SnZnCu2S4 (I-4, tetragonal), Se substitutional on Zn, 1 in 4; TASK; theoretical largest E_g near the Fermi energy: 0.337 eV; theoretical electronic gap between occupied and empty levels: 0.337 eV
SnZrTe3S, two-dimensional (2D) nanosheet; DFT (LDA) (remark: doubtful: the cell and its end members may not have kept one structure); enthalpy of mixing from the two-dimensional end members ZrSnTe4 and ZrSnS4 of the same structure type: -38.81 meV per atom
GaI2 (C2/m, monoclinic); r²SCAN+D3(BJ); theoretical largest E_g near the Fermi energy: 1.507 eV; theoretical electronic gap between occupied and empty levels: 1.507 eV
HgSr2AsSb (010) (Cmc21, orthorhombic), 16.7 Å film; BEEF-vdW (remark: doubtful: it includes the strain energy of another functional's geometry); surface formation energy: 0.66 J/m²